decomposition of surface-bound N$_2$O to surface-bound N$_2$ and O on Ru(0001) with 9.8 coadsorbed CO per nm², slab area 1.02 × 10⁻¹⁴ cm² per cell; rev-vdW-DF2; N-O distance in the transition state (breaking bond): 1.59 Å; magnitude of the transition state's imaginary frequency (rigid slab): 581 cm-1; net Bader charge on the adsorbate in the transition state: -0.83 e; zero-point correction to the forward barrier: -0.11 eV